Compound, Space group, System, Functional, Remark, Result
a-HfO2 (6.7 OH/nm²), -, "reaction [C4H10O3P]H* + Hf(NMe2)4 → [C4H10O3P]Hf(NMe2)3* + HNMe2 (Hf(NMe2)4 = tetrakis(dimethylamido)hafnium) at a full inhibitor layer of butylphosphonic acid (bound by BuPO3H2 + OH* → PC4H10O3* + H2O; 3.3 per nm²), 1.19 nm² cell, gas at 10 Pa", transition-state theory on HSE06-D3(BJ)//r2SCAN+rVV10, "not checked against measurements; from a constrained structure, not a true saddle; one patch of a glass that a learned potential made; the separated products may be too high; the top may be a constrained point on the way into the layer; with estimated vibrations", "log10(r_net / s⁻¹) per site at 150 °C, competing reactions neglected -4.2; log10(r_net / s⁻¹) per site at 250 °C, competing reactions neglected -4.9; log10(r_net / s⁻¹) per site at 350 °C, competing reactions neglected -5.4"
sixth transition state in the aqueous cleavage of the Si-N bond of Si(NH2)3-NHSiH3 (a cluster model of silicon nitride) by HF with HCl, -, "3 further explicit waters, etchant at 1 mol/L, its parts already together, associative path; at this point: Si-N breaks", ωB97M-V/SMD//B3LYP-D4, -, Wiberg bond index (WBI) for the Si-N bond to the departing group 0.13; IAO charge on the central Si atom 1.81 e; leaving-nitrogen IAO charge -1.00 e
"indium gallium oxide (amorphous, 1 In per 5 Ga)", -, "Ga atom (with a share of the trapped electrons; neighbours O at 1.85, 1.86 and 1.87 Å; nearest metal In at 2.48 Å; 4.38 Å from the defect) at interstitial H (charge -1; as a hydroxyl; nearest metals Ga at 2.3 Å, Ga at 2.4 Å, In at 2.6 Å, Ga at 2.8 Å and Ga at 3.0 Å)", LAK on r2SCAN geometries, "such values missed their lab check; a learned potential made the glass; metals trap two of the electrons, and in HSE06 such forms are almost never as stable as charge +1; the sign means little, as η is near 1", ⁷¹Ga C_Q -19.2 MHz; quadrupolar asymmetry 1
"hydroxylated anatase TiO2(001), OH_t density = 4.7 nm⁻² (t = terminal)", -, "reaction O-H* + (O)2TiCl2* → (O)3TiCl* + HCl (later ligand exchange; following O-H* + TiCl4 → O-TiCl3* + HCl and then O-H* + O-TiCl3* → (O)2TiCl2* + HCl; the grafted Ti is bonded to two O of the surface), 1.28 nm² cell", r2SCAN+rVV10, not checked against measurements; may be largely strain, ΔE_rxn (separated products) 1.06 eV; energy change of reaction up to the adsorbed products 0.75 eV; energy required to desorb the gaseous product 0.31 eV
bare W(110), -, "C atom (bonded to O and Mo; one of 3 alike) of intact adsorbed Mo(CO)6, coverage 0.88 per nm²", r2SCAN ΔSCF on r2SCAN+rVV10 geometries, "not checked against measurements; at best metastable, as a reacted form is lower", "C 1s core-level shift (work function of the adsorbate-free surface added) with respect to C bound to O and Mo in gaseous molybdenum hexacarbonyl -2.44 eV; initial-state part of the C 1s shift (relative to C bonded to O and Mo in gaseous hexacarbonylmolybdenum, after adding the adsorbate-free surface's work function) 0.29 eV; final-state (screening) part of the C 1s shift (relative to C bonded to O and Mo in gaseous hexacarbonylmolybdenum, after adding the adsorbate-free surface's work function) -2.73 eV"
the reaction CH3CCHC* → CH3C* + CHC* on Ni/Si-terminated NiSi(111), -, -, rev-vdW-DF2, this method missed its lab check, energy barrier for the surface reaction from the adsorbed initial state 2.01 eV
aqueous cleavage of the Ti-O bond of Ti(OH)3-OSi(OH)3 (a cluster model of a silicate of Ti) by acid hydrolysis with H3O⁺, -, "3 further explicit waters, etchant at 1 mol/L, hydrolysis", ωB97M-V/SMD//B3LYP-D4, "this method missed its lab check; the metal has fewer neighbors than in many solids, so may react far more easily than its film; the metal may hold too few waters; ωB97M-V's barriers on metals are below measured ones; forms with a further bridge, which can be much lower, were left out", "effective activation Gibbs energy at 25 °C (maximum rise above the lowest preceding minimum, reactants included) 32.3 kJ/mol; log10 of the Eyring rate constant per bond (s⁻¹) at 25 °C and 1 M etchant 7.1"
NiF2 surface with (110) orientation, -, "reaction Ni* + 2 F* → Ni vacancy + NiF2(g) at a top Ni atom (originally bonded to 5 F), 1.20 nm² cell", r2SCAN+rVV10, not checked against measurements, E_des(etch product) 5.63 eV
second transition state in the aqueous cleavage of the Si-H bond of SiH(SiH3)2-H (a cluster model of silicon) by F⁻, -, "1 further explicit water, etchant at 1 mol/L, associative path; at this point: Si-H breaks and H transfer", B3LYP-D4/C-PCM, -, length of the Si–H bond to the leaving group 2.447 Å; imaginary frequency magnitude 488 cm^-1
"5-atom Mo cluster on TiN(111), with a full layer of O in the places of the next N, and H on one O in three", -, "lowest form found, unreacted with the surface", PBEsol, the same calculation in r2SCAN+rVV10 missed its lab check; rests on an intact structure that is metastable against reacting with the surface; an idealized termination, "−E_form per atom of the adsorbed cluster, relative to isolated adatoms (positive = stable) 1.69 eV; energy cost of splitting off one atom as an isolated adatom 3.14 eV; E_f/atom, referenced to the bulk metal 2.86 eV; cluster binding energy per atom with respect to atoms in vacuum (> 0 if bound) 4.26 eV; energy cost of dividing into two surface-bound clusters with 3 and 2 atoms 4.07 eV"
InGaZnO4 (indium gallium zinc oxide), P2/m, "substitutional Cr on the Ga site, Ga and Zn ordered in rows, charge +1, spin 1, about Cs symmetry, nucleus: O with 1 Cr at 1.75 Å and 2 Zn at 2.04 Å, 1.75 Å from the atom with the most spin", r2SCAN on HSE06 geometries, -, CQ(¹⁷O) 5.39 MHz; site spin magnetisation (Voronoi-cell integration) 0.003 electrons
amorphous In-Ga-Zn-O (In:Ga:Zn = 4:2:3), -, "In atom (with a share of the trapped electrons; neighbours O at 2.09, 2.20, 2.20 and 2.33 Å; nearest metal In at 2.75 Å; 2.15 Å from the defect) at an O vacancy holding one H (charge -1; as H on metal; the missing O was bonded to 3 In; nearest metals In at 1.7 Å, In at 2.1 Å, In at 2.3 Å, Ga at 3.0 Å and Zn at 3.1 Å)", HSE06 on r2SCAN geometries, "such values missed their lab check, which had only other elements; a learned potential made the glass; it may ionize in a larger cell; metals trap two of the electrons, and in HSE06 such forms are almost never as stable as charge +1", indium-115 quadrupolar coupling C_Q -229 MHz; quadrupolar asymmetry 0.39
gas-phase ion-pair formation e⁻ + Htriaz → CH3CHNNNHCH(CH3)2⁺ + CH3⁻ + e⁻, -, "parent molecule: 1,3-diisopropyltriazene", PBE0-D3(BJ)//ωB97X-D3(BJ), not checked against measurements, thermochemical reaction threshold ΔE(0 K) 9.17 eV
orthorhombic Hf0.5Zr0.5O2(100) on amorphous SiO2, -, Zr atom (bonded to 6 O at 2.00 to 2.23 Å; 1.2 Å into the orthorhombic Hf0.5Zr0.5O2 from the interface) in a stack, PBEsol ΔSCF on HSE06 geometries, atoms' shifts narrowly missed their lab check; one small model of the interface; the alloy is an ordered stand-in, Zr 3d binding energy minus its mean value inside the orthorhombic Hf0.5Zr0.5O2 -0.21 eV; initial-state part of the Zr 3d shift (relative to the mean line inside the orthorhombic Hf0.5Zr0.5O2) -0.44 eV; final-state (screening) part of the Zr 3d shift (relative to the mean line inside the orthorhombic Hf0.5Zr0.5O2) 0.23 eV
cleavage of the Ge–Si bond by aqueous F⁻ in the GeH(GeH3)(SiH3)-SiH3 cluster model of SiGe, -, "3 further explicit waters, etchant at 1 mol/L, direct path with no adduct", PBE0-D3(BJ)/SMD//B3LYP-D4, this method missed its lab check; the change with temperature is unreliable; ωB97M-V's barriers for Ge and SiGe are far above those from measured etch rates, log10 of the Eyring rate constant per bond (s⁻¹) at 80 °C and 1 M etchant -15.6
reaction cyclo[CCHCHCHCH]* → cyclo[CCCHCHCH]* + H* on Al-terminated γ-TiAl(110), -, -, harmonic transition-state theory on rev-vdW-DF2, this method missed its lab check on barriers, log10 of the rate constant of the forward reaction in s⁻¹ at 200 °C 13.0; log10 of the rate constant of the forward reaction in s⁻¹ at 300 °C 13.1; log10 of the rate constant of the forward reaction in s⁻¹ at 400 °C 13.1; log10 of the backward rate constant in site⁻¹ s⁻¹ at 300 °C and unit coverages 2.4
aqueous oxidation of the Si-H bond of Si(BH3⁻)(SiH3)(OH)-H (a cluster model of silicon with boron) by HO2⁻, -, "3 further explicit waters, etchant at 1 mol/L, multistep oxidation", ωB97M-V/SMD//B3LYP-D4, this method missed its lab check; continuum solvation is poor at so high a charge, "reactant complex (RC) electronic energy relative to infinitely separated reactants -44.1 kJ/mol; electronic energy of TS1 (Si–O bond formation) relative to the isolated reactants -12.3 kJ/mol; adduct-intermediate electronic energy measured from the reactants at infinite separation -14.3 kJ/mol; electronic energy of the second transition state relative to the separated reactants (H-O forms, Si-H breaks, O-O breaks and H transfer) 34.7 kJ/mol; relative electronic energy of the product complex (separated reactants set to zero) -475.0 kJ/mol"
"β-Si3N4(0001), surface coverage 6.0 NH2 nm⁻² and 6.0 NH nm⁻²", -, "reaction N-MoF5* + NH3 + NH3 → N-MoF4(NH2)* + NH3·HF (co-reactant's ligand exchange; following N-H* + MoF6 → N-MoF5* + HF; the grafted Mo is bonded to one N of the surface; one surface proton has also moved), 1.50 nm² cell", rev-vdW-DF2//r2SCAN+rVV10, r2SCAN+rVV10 missed its lab check on barriers; the relay never takes the proton, activation barrier relative to the adsorbed state 0.72 eV; relative energy of the transition state (zero = separated reactants) -0.13 eV; ΔE‡_rev (referenced to an intermediate) 0.54 eV
a-Al2O3 (7.2 OH/nm²), -, "tetrakis(dimethylamido)molybdenum adsorbed on a full inhibitor layer of (dimethylamino)trimethylsilane (bound by SiMe3(NMe2) + H* → SiC3H9* + C2H7N; 2.7 per nm²), less one molecule per cell,, 1.11 nm² cell, gas at 10 Pa", transition-state theory on HSE06-D3(BJ)//r2SCAN+rVV10, not checked against measurements; one patch of a glass that a learned potential made; the slab has a lower form; with estimated vibrations, "lg θeq for molecular adsorption at 250 °C, with no reactions considered -5.9"
Rh (elemental rhodium), Fm-3m, "free-standing 1.1 nm thick (111) film, 5 atomic layers, with 8 N atoms/nm² adsorbed in an ordered layer on the top face, 300 K, current along [10-1]", r2SCAN, "not checked against measurements; magnetic here, unlike the bulk, perhaps spuriously; functionals differ widely on its moments; the adsorbed layer is unstable against desorbing as molecules", ballistic conductance normalised to width 22.2 G₀/nm; conductance per unit cross-section in the ballistic limit 1.56 ×10¹⁵ S/m²; ballistic conductance per area normalized to the bulk value 0.676; conductivity relative to bulk at the same constant relaxation time 0.433; G↑/(G↑ + G↓) in the ballistic limit (↑ = majority spin) 47 %; fraction of the adsorbate-free film's ballistic conductance along the same lattice direction 0.883
antiperovskite Ti3AlN, -, r2SCAN structure, r2SCAN, the lattice has imaginary phonons at 295 K in one or more functionals, "ρ₀ × λ, isotropic constant electron mean free path 20.7 ×10⁻¹⁶ Ω m²"
otherwise clean Si(001)-2×1 with rebonded SB steps, -, "reaction H* + H* → H2(g) (recombinative desorption) at the two atoms of the upper terrace's last dimer (Ge-H and Ge-H), 4.73 nm² cell", RPBE//r2SCAN+rVV10, "not checked against measurements; a structure isn't fully relaxed; the steps were kept buckled, though a level form with spins is lower in some methods", ΔE_rxn (separated products) 0.76 eV; energy change of reaction up to the adsorbed products 0.77 eV; energy required to desorb the gaseous product -0.01 eV
single Sn atom on freestanding 1H-MoS2 monolayer with an S divacancy formed by removing the top and bottom S atoms of one column, -, -, rev-vdW-DF2 on r2SCAN+rVV10 geometries, the same calculation in r2SCAN+rVV10 missed its lab check; the top is a crossing of two electronic states, "energy at the top of the pass-through barrier, relative to the atom far from the sheet 0.82 eV; energy of the penetration transition state referenced to the adatom on the pristine sheet 2.02 eV"
the gas-phase dissociation MgCp2⁺ → MgCp⁺ + Cp, -, -, ωB97M-V//ωB97X-D3(BJ), not checked against measurements, D(0 K) 1.97 eV